Calculated properties

| Crystal | Symmetry | Case | Functional | Magnetic moment [μB/atom] |
|---|---|---|---|---|
| Ru3CoCu6Al2 | Cm | uniaxial strain ∥ [010]: +3% | r²SCAN | 0.23 |